According to SevenNet-l3i5 (machine-learned potential), a neutral Sr vacancy (16-fold site) in Sr3Pd8Au (C2/m) (36-atom cell, from the pure elements) has an energy of formation of 2.67 eV.

At the rMS-RPBEl level, the (100) surface of Mg2Rh2Al (P4/mbm) (9.4 Å film) (remark: doubtful: it includes the strain energy of another functional's geometry) shows a surface energy per unit area of 1.87 J/m2.

At the HSE06 level, the (100) surface of FeAsO4 (Pmn21) (5.8 Å film) (remark: not the ground state) shows a magnetization M of 0.83 μB per atom.

At the HSE06 level, neutral antisite calcium on the barium sublattice (Ca_Ba) in PdCa3Ba (Pm-3m) (relative to the pure elements, supercell of 35 atoms) (remark: doubtful: it includes the strain energy of another functional's geometry) shows an energy of formation of -0.03 eV.

At the LDA level, antimony on the germanium site (Sb_Ge) in CaGe2P2 (R-3m) (1 out of 14) shows a near-Fermi-level density of states (DOS, window half-width ≈ 0.4 eV) of 0.189 states/eV per atom.

According to HSE06, neutral interstitial oxygen (O_i) in Ta5Zr3C8 (Cm) (relative to the pure elements, supercell of 48 atoms) (remark: doubtful: it includes the strain energy of another functional's geometry) has an energy of formation of 1.33 eV.

At the HSE12 level, selenium on the oxygen site (Se_O) in BiZn2SbO6 (R-3) (1 out of 18) shows a calculated widest gap in the density of states around EF of 4.126 eV and a calculated occupied-unoccupied gap of 4.126 eV.

According to r2SCAN, CoZrGe (Cmc21) has a near-Fermi-level density of states (DOS, window half-width ≈ 0.4 eV) of 0.842 states/eV per atom.

According to r2SCAN, a (001)-oriented surface of CuAgSb (P4/nmm) (12.6 Å thick layer) has a vacuum work function of 4.53 eV.

According to r2SCAN, ZnAg4Au5 (P4/mmm) has a unit cell dimension a of 2.892 angstrom, a c of 20.34 angstrom, a density ρ of 14.46 g/cm³, a ⟨dNN⟩ of 2.842 angstrom and a separation of the closest pair of atoms of 2.724 angstrom.

According to r2SCAN, HfTiNi2Si2 (Amm2) has a c of 13.61 angstrom, a density ρ of 7.674 g/cm³, a ⟨dNN⟩ of 2.494 angstrom and a Hf–neighbour distance averaged over the 12 closest atoms of 2.921 angstrom.

According to HISS, a (100)-oriented surface of Zn5S4Te (I-4) (13.0 Å thick layer) has a calculated smallest valence-to-conduction band gap at the same k-point of 3.134 eV.

At the LDA level, a (11-20)-oriented surface of CdNa2STe (P3m1) (6.8 Å thick layer) shows an EA of 3.47 eV.

At the r2SCAN level, InAl4GaP3Sb3 (Pm) shows a longitudinal sound velocity vl (polycrystalline) of 5.375 km s⁻¹, a polycrystalline transverse sound velocity of 3.073 km s⁻¹ and a Debye temperature ΘD from the average sound velocity of 345.9 K.

At the PBEsol level, Ba2Pt2Al3 (C2/m) shows a B0 of 69 GPa.

According to PBEsol, a film with its surfaces parallel to the (110) planes of GaNi2Mg (around 8 angstroms thick, outermost gallium swapped out for aluminum) has a ⟨dNN⟩ of 2.456 angstrom, a thickness between the outermost atoms of 6.631 angstrom and a nearest-neighbor distance between a substituted site and the rest of the film of 2.437 angstrom.

According to PBEsol, Hg substituting for Cd in CdPdPt2O6 (Cmmm) (1 in 4) has a calculated widest gap in the density of states around EF of 0.343 eV and a calculated occupied-unoccupied gap of 0.343 eV.

At the PBEsol level, Li4Si2TeSe4S (Cm) shows a one-third of the trace of the high-frequency dielectric tensor of 5.483 and a directionally averaged long-wavelength refractive index of 2.342.

According to PBEsol, PtNi3Fe4 (I4/mmm) has an E_f of -0.09 eV atom⁻¹.

According to PBEsol, Al4Pt3Pd3Ca2 (Cmmm) has a Hill shear modulus of 67.67 GPa, an aggregate Young's modulus Y (VRH) of 173.5 GPa, an ω_max(Γ) of the simulation cell of 416.6 1/cm, a Hill-averaged Poisson ratio of 0.282, a longitudinal sound velocity vl (polycrystalline) of 5.066 km s⁻¹ and a polycrystalline transverse sound velocity of 2.792 km s⁻¹.

At the r2SCAN level, In (I4/mmm) shows a unit cell dimension a of 3.939 angstrom, a c of 3.432 angstrom, a density ρ of 7.160 g/cm³, a ⟨dNN⟩ of 3.272 angstrom and an In–neighbour distance averaged over the 14 closest atoms of 3.485 angstrom. As measured, it has a = 3.25, c = 4.95 Å (A6, body-centred tetragonal cell) and a density of 7.28 g/cm³ (A6, tetragonal, x-ray).

According to PBEsol, Sb substituting for Se (site 1 of 3) in Ag3PSe4 (Pmn21) (1 in 16) (remark: doubtful: the moment doesn't fit the electron count, so bands are partly filled on this k-mesh) has a net spin magnetization integrated over the cell of 0.778 Bohr magnetons and a largest local spin magnetic moment μ_spin of 0.163 Bohr magnetons.

At the HSE06 level, a neutral rhodium interstitial (Rh_i) in RhZrAs (F-43m) (24-atom host supercell) (remark: doubtful) shows a calculated widest gap in the density of states around EF of 0.470 eV.

According to r2SCAN, a neutral S vacancy in Sr2Fe2OS2F2 (I4/mmm) (36-atom cell) has a near-Fermi-level density of states (DOS, window half-width ≈ 0.4 eV) of 0.235 states/eV per atom, a spin polarization P close to the Fermi level of -57.47 % and a largest local spin magnetic moment μ_spin of 3.410 Bohr magnetons.